First-principles data

Calculations on Sr2Fe2OS2Cl2 (#139) (+1% uniaxial strain along [001]) with r2SCAN meta-GGA yield a mean atomic volume of 19 Å3/atom. With PBEsol+SOC, we obtain for ScTiMn4 (#216) (-3% biaxial strain in the (111) plane) a net spin moment of 0.2 μ_B/atom. With r2SCAN meta-GGA, we obtain for Sc2SeS2 (#6) a calculated Eg of 1.5 eV. Calculations on ordered W0.125Mo0.875 (#139) with GGA-PBEsol (remark: without LO-TO splitting) yield a top zone-centre optical mode of 249 cm^-1. With r2SCAN meta-GGA, we obtain for ZrRhPtIn (#119) (remark: doubtful) an ab-plane electron-phonon resistivity at 300 K of 45.25 micro-ohm cm, a phonon-limited resistivity along the c axis at 300 K of 19.25 micro-ohm cm, an electron-phonon coupling constant λ of 0.111 and a 300 K electron mean free path of 17.88 nm. Calculations on W4GaC2As (#187) with optB88-vdW yield an E_f of 0.1 eV/atom. With HISS, we obtain for Ba2FeO3 (#71) (remark: doubtful) a calculated Eg of 1.8 eV. With WC, we obtain for AgAuICl (#8) an E_f of -0.2 eV/atom. With WC, we obtain for BaCaTiSnO6 (#216) (remark: doubtful: it includes the strain energy of another functional's geometry) a ΔE_mix vs. Fm-3m Ba2TiSnO6 and Fm-3m Ca2TiSnO6 of 11.01 meV atom⁻¹. With GGA-PBEsol, we obtain for YZnP (#187) a theoretical density of 5.764 g/cm³, an average nearest-neighbor distance of 2.545 Å, a lattice parameter a of 4.008 Å, a length of lattice vector c of 3.835 Å and a ⟨dNN⟩ (Zn site, 3-fold coordination) of 2.314 Å. With PBEsol+SOC, we obtain for Sr2GaSn (#38) a DOS near EF (about ±0.2 eV) of 0.417 states/eV per atom and an average Fermi velocity of 3.456 10⁵ m/s. With r2SCAN meta-GGA, we obtain for ordered K0.5Li2.5H2At (#21) (remark: without LO-TO splitting) a top zone-centre optical mode of 904 cm^-1.